Formula  Functional  Remark  Result
CuTe (001)/TaO₂ (101) stack, lattice match 3  r2SCAN+rVV10  -  interfacial work of separation 0.762 J m-2; shortest distance across the interface 2.84 Å; work function of CuTe minus that of TaO₂ 1.29 eV
R-3m RbYS2(0001) on R-3m RbLuO2(0001), fit 2  r2SCAN+rVV10  -  interfacial work of separation 1.12 J m-2; shortest distance across the interface 2.62 Å; dipole potential step across the interface 0.0645 eV
BaF₂ (111)/cubic ZnS (110) stack  r2SCAN+rVV10  -  interfacial work of separation 0.509 J m-2; shortest distance across the interface 2.02 Å; dipole potential step across the interface -1.41 eV
P-3m1 HfS2(0001) on P63/mmc InSe(0001), fit 2  r2SCAN+rVV10  -  interfacial work of separation 0.232 J m-2; shortest distance across the interface 3.43 Å; dipole potential step across the interface 0.0636 eV
NaBr (100)/Sm₂O₂Te (103) stack  r2SCAN+rVV10  -  interfacial work of separation 0.711 J m-2; shortest distance across the interface 2.32 Å; dipole potential step across the interface -0.711 eV
MgBr₂ (0001)/HgCdTe₂ (100) [zincblende (110)] stack, lattice match 4  r2SCAN+rVV10  -  interfacial work of separation 0.147 J m-2; shortest distance across the interface 3.82 Å; dipole potential step across the interface -0.0575 eV
KMgF₃ (100)/NaLuS₂ (101̄4) stack  r2SCAN+rVV10  -  interfacial work of separation 0.864 J m-2; shortest distance across the interface 2.52 Å; dipole potential step across the interface -0.508 eV
Cu (111)/V₆C₅ (0001) stack  r2SCAN+rVV10  -  interfacial work of separation 4.04 J m-2; shortest distance across the interface 1.94 Å; work function of Cu minus that of V₆C₅ -0.576 eV
LiPd (101̄1)/AlGaN₂ (100) [wurtzite (11-20)] stack, lattice match 3  r2SCAN+rVV10  this method failed a lab check: work of separation  interfacial work of separation 1.88 J m-2
CuAl (001)/LaPd₃ (110) stack  r2SCAN+rVV10  -  interfacial work of separation 3.44 J m-2; shortest distance across the interface 2.50 Å; work function of CuAl minus that of LaPd₃ 0.239 eV
LiBr (110)/KPrO₂ (101̄4) stack  r2SCAN+rVV10  -  interfacial work of separation 0.499 J m-2; shortest distance across the interface 1.84 Å; dipole potential step across the interface 1.26 eV
CdCl₂ (0001)/BaS (100) stack  r2SCAN+rVV10  -  interfacial work of separation 0.248 J m-2; shortest distance across the interface 3.54 Å; dipole potential step across the interface 0.00473 eV